* α-Al2O3(1-102) (initially bare) after replacement of 6.6 O/nm² with 2 Cl per O, reaction O(surface) + Cl2(g) → 2 Cl(surface) + 1/2 O2(g), 1.22 nm² cell: r2SCAN+rVV10 (remark: not checked against measurements; a rebuilt layer, which a real surface needn't reach) mean energy of reaction for building up this coverage from zero -0.08 eV